{"compound": "V_O–2H complex near the interface of a-Al2O3 on a-InGaZnO4", "system": "distance from interface 1 into the amorphous InGaZnO4: 1.5 Å", "method": "hybrid DFT (HSE06)", "remark": "one site in one model; a nearby site is lower; a lower state of another sort isn't counted; a lower structure may be missing; includes a wider rearrangement of the stack; not checked against measurements", "E_B (bound if positive) relative to 2 separate interstitial H atoms at 4.7 Å in a-InGaZnO4, for E_F = E_CBM(a-InGaZnO4) [eV]": -0.53}